First-principles data

crystal; symmetry; theory; result
tetragonal Mn5Co3(111) surface; P4/mmm; r²SCAN; vacuum work function 4.22 eV
tetragonal AgCdGaTe3; I-42d; r2SCAN+rVV10; "shear modulus μ 16 GPa; Young's modulus 42 GPa"
Heusler Co2MnSb; -; r²SCAN; net magnetic moment μ 1.50 μB per atom
CaLa12Ni6; Im-3; r2SCAN+DMFT at 600 K with a fixed double counting, paramagnetic; "paramagnetic DMFT band gap 0.0 eV; correlation-induced mass enhancement calculated with DMFT 1.03; Sommerfeld coefficient γ per formula unit from DMFT 59.6 mJ/(mol K²); largest instantaneous local magnetic moment along one axis from DMFT 0.98 μ_B; maximum single-axis long-lived local moment of the paramagnetic phase from DMFT 0.00 μ_B"
orthorhombic YRhGa; Pnma; GGA-PBEsol; bulk modulus 121 GPa
tetragonal Ba8P5H; I-4; r2SCAN+rVV10; "theoretical density 4.58 g/cm^3; energy relative to competing phases 7 meV per atom; cohesive energy 3.91 eV atom⁻¹"
pyrite-type palladium pernitride; -; r²SCAN; net magnetic moment μ 0.00 μB per atom
monoclinic As16S17; P2; HSE06+D3; "calculated smallest direct gap 2.16 eV; theoretical density 3.63 g/cm^3; energy relative to competing phases 32 meV per atom"
monoclinic Pd5P; C2/m; r²SCAN; bulk modulus 150 GPa
tetragonal In2BiAs; I-42d; r2SCAN+rVV10; "shear modulus μ 22 GPa; Young's modulus 57 GPa"
tetragonal Cs3Ca2Cl7; I4/mmm; HSE; calculated smallest direct gap 6.66 eV
orthorhombic molybdenum diphosphide; Cmc2_1; r²SCAN; "average voltage vs. Li down to 0.05 V 0.79 V; specific capacity Q for Li at potentials ≥ 0.05 V 1018 mAh/g; volume change on Li uptake down to 0.05 V 200 %"